First-principles data

Q: What does HSE06+rVV10 on r²SCAN+rVV10 geometries give for one aluminum atom on an unsupported, defect-free monolayer of 1H-MoTe2 (remark: the same calculation in r2SCAN+rVV10 missed its lab check; at its deepest site the atom has taken the place of one Mo, which it pushed off)?
A: The E_sheet + E_free atom − E_sheet+atom at the most stable site is 2.56 eV.